crystal	space group	case	functional	remark	result
diamond cubic Si	Fd-3m	Au on Si's site next to interstitial O, charge -1, atom: Au with 4 Si at 2.36 to 2.39 Å and 1 O at 2.89 Å, part of the defect	PBEsol ΔSCF on r2SCAN geometries	such values missed their lab check, which had only other elements; the reference defect: the ground state's spin is unsure; one k-point can split like atoms by about 0.3 eV; the frozen core may make Au's shifts too large; less sure, as charge may have moved towards the hole	Au 4f core-level binding energy shift relative to substitutional Au on the Si site in charge state -1 0.14 eV
HfZrO4	Pc	Au on Hf's site, polar orthorhombic phase, Hf and Zr in alternate (001) planes, charge +1, atom: Au with 6 O at 2.00 to 2.09 Å, part of the defect	HSE06 ΔSCF on r2SCAN geometries	such values missed their lab check, which had only other elements; the frozen core may make Au's shifts too large	Au 4f core-level binding energy shift relative to substitutional Au on the Hf site in charge state -3 5.26 eV